First-principles data

AlPt$_{2}$Zn (#4) was studied in r²SCAN+rVV10, where its calculated density equals 13.91 g cm⁻³, its formation energy with respect to competing phases equals 69 meV atom⁻¹, its cohesive energy E$_{c}$ equals 5.22 eV per atom and its N(E$_{F}$) equals 0.33 per eV per atom.

HfN$_{3}$Sc$_{2}$ (#164) was studied in r2SCAN meta-GGA, where its bulk modulus equals 232 GPa.

Within a learned potential, on slabs that it relaxed and DFT didn't, Fe$_{4}$LaMn$_{3}$O$_{12}$ (#204) is found to have a ⟨γ⟩_Wulff (MLIP-relaxed slabs, not DFT-relaxed) of 1.60 J m-2, an area fraction of the dominant facet family in the Wulff shape (MLIP-relaxed slabs, no DFT relaxation) of 49 %, a flatness of the equilibrium crystal shape from slabs relaxed with a machine-learning potential rather than DFT of 1, a Wulff shape elongation (MLIP-relaxed slabs, no DFT relaxation) of 1 and a sphericity of the equilibrium crystal shape from slabs relaxed with a machine-learning potential rather than DFT of 0.97.

Ba$_{2}$NdO$_{6}$Sb (#148) was studied in r2SCAN meta-GGA (remark: 4f moments left out), where its net spin moment equals 0.00 μB/atom.

Co$_{2}$Ni$_{4}$Pt$_{3}$ (#12) was studied in r2SCAN meta-GGA, where its cell volume per atom equals 12.4 A^3/atom.

kyawthuite (BiO$_{4}$Sb) (#15) was studied in r²SCAN+rVV10, where its E$_{f}$ equals -1.58 eV per atom.

Within r²SCAN+rVV10, Cs2Ca2BiSb (P21/m) is found to have a cell volume per atom of 40.0 A^3/atom.

LiSe$_{2}$Si (#2) was studied in HSE06 hybrid DFT, where its calculated E$_{gap}$ equals 2.57 eV.

AlBeGaLi$_{2}$S$_{5}$ (#5) was studied in r²SCAN+rVV10, where its calculated density equals 2.53 g cm⁻³, its formation energy with respect to competing phases equals 30 meV atom⁻¹ and its cohesive energy E$_{c}$ equals 4.21 eV per atom.

Within r2SCAN meta-GGA, Hf$_{3}$NSi$_{3}$TaW(10-10) (#182) is found to have an E$_{vac}$ − E$_{F}$ of 4.73 eV.

AgAuGeRaS$_{4}$ (#5) was studied in r2SCAN meta-GGA, where its electronic contribution to the dielectric constant from r2SCAN equals 5.71.

Within r2SCAN meta-GGA, AcW4Mo2N9 (Cmcm) is found to have a cell volume per atom of 12.4 A^3/atom.

HfHg$_{4}$Ti$_{2}$ (#107) was studied in r2SCAN meta-GGA, where its E$_{f}$ equals -0.07 eV per atom.

Within the study of a defect (r²SCAN, against HSE06's band edges, with one trapped carrier's self-interaction removed), Cu in an interstitial position in Al$_{3}$GaN$_{4}$ (#186) is found to have a defect formation energy for a midgap Fermi level, minimized over the allowed atomic chemical potentials of 4.75 eV and a Cu_i formation energy (E$_{F}$ at midgap, elemental Cu reference) of 4.70 eV.

Within r²SCAN+rVV10, Be$_{4}$CdTe$_{5}$ (#44) is found to have a cell volume per atom of 24.5 A^3/atom.

Within r²SCAN+rVV10, a neutral missing Mo atom in Mo$_{4}$Se$_{8}$Si (#216) is found to have a change in net magnetic moment per vacancy of 0.00 Bohr magnetons.

NiTeO3 (P63) was studied in r²SCANh, where its cell volume per atom equals 14.1 A^3/atom.

O$_{7}$Re$_{2}$ (#36) was studied in HSE06 hybrid DFT, where its calculated E$_{g}$ (direct) equals 3.36 eV.

Cu$_{3}$Mg$_{5}$N$_{6}$Ta (#5) was studied in r2SCAN meta-GGA, where its E$_{f}$ equals -0.61 eV per atom.

C in an interstitial position in Mg$_{10}$Ni$_{3}$Pt$_{27}$ (#87) was studied in r2SCAN meta-GGA, where its binding energy of an extra carbon atom to the host lattice equals 1.22 eV, its ΔV on adding one C atom equals 1.6 Å^3 and its Δμ$_{tot}$ of the cell upon incorporation of a single C atom equals -5.22 Bohr magnetons.

CCaN$_{2}$ (#166) was studied in HSE06 hybrid DFT, where its calculated E$_{g}$ (direct) equals 5.64 eV.

Pd$_{5}$ScSn (#123) was studied in r2SCAN meta-GGA, where its E$_{f}$ equals -0.71 eV per atom.

The (001) surface of CaYNiGa3 (Pmmn) (no spin) was studied in r2SCAN meta-GGA, where its E$_{vac}$ − E$_{F}$ equals 2.49 eV.

CdFHO(0001) (#164) was studied in HSE06, as a correction to r²SCAN+rVV10, where its ionization potential from the HSE06 hybrid functional equals 9.17 eV and its hybrid-functional (HSE06) electron affinity at the most stable facet equals 5.16 eV.